Calculated properties

Sn2Mo2S5Se3 in Cm, sheet, 1 layer
functional: LDA
remark: doubtful
E$_{vac}$ − E$_{CBM}$: 5.30 eV

Cd$_5$Se$_2$Te$_3$ in Imm2, orthorhombic, (1 0 0) face, 9.0 Å film
functional: vdW-DF2
E$_{vac}$ − E$_{CBM}$: 4.55 eV